DFT results

* diffusion of the interstitial F along the (112)[1-10] symmetric tilt grain boundary in C11b WSi2: DFT (r2SCAN) (remark: not checked against measurements) energy change on moving the defect from bulk WSi₂ to the boundary (negative if energetically favourable) -3.24 eV
* diffusion of the Si self-interstitial along the coincidence interface of tetragonal WSi2(110) with Ti-terminated TiN(111), domain-matched at 4:9 surface unit cells, 0.2° twist, TiN carrying strains of 1.2% and 0.4%: DFT (r2SCAN) (remark: this method missed its lab check; an idealized interface) energy change on moving the defect from bulk WSi₂ to the boundary (negative if energetically favourable) -2.45 eV